## C16H16BeN2O3 in P-1
r2SCAN+rVV10 results
distance to the next valence band: 0.01 eV

## Rb2LiFeF6 in Fm-3m
r2SCAN+U results
shear modulus: 22.5 GPa
Young's modulus: 58.7 GPa
Poisson ratio: 0.30
density: 4.19 g/cm³
hydrostatic bulk modulus: 49.8 GPa
universal anisotropy index: 2.7